Calculated properties

| Compound | System | Theory | Remark | Enthalpy minus the summed enthalpies of the isolated reactants, all at 298 K [kJ mol⁻¹] |
|---|---|---|---|---|
| encounter complex for gas-phase conversion of SiH3F and BH3 into SiH4 and BH2F by ligand exchange | spin multiplicity 1 | PW6B95-D3(BJ)//ωB97X-D3(BJ) | not checked against measurements | -74.0 |
| product complex of the gas-phase protolysis Pt(CH2CHCH2)2 + CH3C(O)OH → Pt(CH2CHCH2)(CH3C(O)O) + CH3CHCH2 | spin multiplicity 1 | PW6B95-D3(BJ)//ωB97X-D3(BJ) | not checked against measurements | -45.7 |
| the product complex of the gas-phase ligand exchange IrCl3 + Al(C2H5)3 → Ir(C2H5)Cl2 + Al(C2H5)2Cl | triplet | ωB97M-V//ωB97X-D3(BJ) | not checked against measurements; strong spin-orbit coupling is left out | -306.5 |
| encounter complex for gas-phase conversion of WH(O)F3 and BH3 into WH2(O)F2 and BH2F by ligand exchange | spin multiplicity 1 | r2SCAN-D4//ωB97X-D3(BJ) | not checked against measurements | -119.7 |
| the product complex of the gas-phase protolysis Ta(CH3O)4(OH) + H2O → Ta(CH3O)3(OH)2 + CH3OH | singlet | ωB97M-V//ωB97X-D3(BJ) | not checked against measurements | -47.0 |
| encounter complex for gas-phase conversion of TaH2F3 and AlH3 into TaH3F2 and AlH2F by ligand exchange | spin multiplicity 1 | r2SCAN-D4//ωB97X-D3(BJ) | not checked against measurements | -143.2 |
| the product complex of the gas-phase ligand exchange Ta(CH3O)5 + Si2H6 → TaH(CH3O)4 + CH3OSiH2SiH3 | singlet | ωB97M-V//ωB97X-D3(BJ) | not checked against measurements | -7.9 |
| the product complex of the gas-phase ligand exchange Ni(tmeda)Cl2 + SiH2I2 → Ni(tmeda)ClI + SiH2ClI | triplet; tmeda: tetramethylethylenediamine | PW6B95-D3(BJ)//ωB97X-D3(BJ) | not checked against measurements | -58.4 |
| Al(CH2)(CH3)2···NH3 product complex formed by gas-phase abstraction from Al(CH3)3 by NH2 | doublet spin state | ωB97M-V//ωB97X-D3(BJ) | not checked against measurements | -129.0 |
| product complex of the gas-phase reaction Si(CH3)2(N(CH3)2)2 + Si(OH)3(Si(OH)3) → Si(CH3)2(N(CH3)2)(Si(OH)3) + Si(OH)3(N(CH3)2) | singlet; second reactant: a molecular model of an oxygen vacancy, which is an Si-Si bond; surface modeled: silica | PW6B95-D3(BJ)//ωB97X-D3(BJ) | not checked against measurements | -76.3 |
| intermediate of the gas-phase reaction Ru(C2H5)Cp(CO)2 + Si(OH)(OSiH3)3 → Ru(C2H5)(OH)(CO)2 + Si(OSiH3)3(cyclo[CHCHCHCHCH]) | singlet, with both the old and the new bonds; second reactant: a molecular model of a lone silanol; surface modeled: silica | r2SCAN-D4//ωB97X-D3(BJ) | not checked against measurements | 113.7 |
| product-side complex in the gas-phase protolytic ligand exchange YCl3 + HI → YCl2I + HCl | spin multiplicity 1 | PW6B95-D3(BJ)//ωB97X-D3(BJ) | not checked against measurements | -53.5 |
| intermediate of the gas-phase ligand exchange Sc(acac)3 + BH3 → ScH(acac)2 + BH2OC(CH3)(CHC(CH3)(O)) | singlet, with both the old and the new bonds; acac: acetylacetonate | PBE0-D3(BJ)//ωB97X-D3(BJ) | not checked against measurements | -95.6 |
| product complex of the gas-phase protolysis Ir(Me-amd)(CO)2 + HCl → IrCl(CO)2 + HMe-amd | singlet; HMe-amd: N,N'-dimethylacetamidine, Me-amd: N,N'-dimethylacetamidinate | r2SCAN-D4//ωB97X-D3(BJ) | not checked against measurements | -130.3 |
| the reactant complex of the gas-phase protolysis WO2Cl2 + (CH3)3CNH2 → WO2((CH3)3CNH)Cl + HCl | singlet | PBE0-D3(BJ)//ωB97X-D3(BJ) | not checked against measurements | -97.1 |
| reactant complex of the gas-phase abstraction Ru(acac)3 + CH3 → Ru(CH3C(O)CHC(CH2)O)(acac)2 + CH4 | triplet; acac: acetylacetonate | r2SCAN-D4//ωB97X-D3(BJ) | not checked against measurements | -7.8 |